formula, space group, case, method, result
TaP, I41md, "free-standing 0.57 nm thick (001) film, 4 atomic layers, unlike faces with the top one Ta-terminated, with 9 Cl atoms/nm² adsorbed in an ordered layer on the top face", r2SCAN, z(Cl) − z(highest film atom) 1.88 Å; shortest Cl–Ta adsorbate–substrate distance 2.51 Å
W, "Im3̄m, no. 229", "substrate-free layer, 1.12 nm thick, parallel to the (110) plane, slab of 5 atomic layers, ordered Cl adlayer (7 atoms/nm²) on the top surface", r2SCAN, z(Cl) − z(highest film atom) 1.89 Å; shortest Cl–W adsorbate–substrate distance 2.46 Å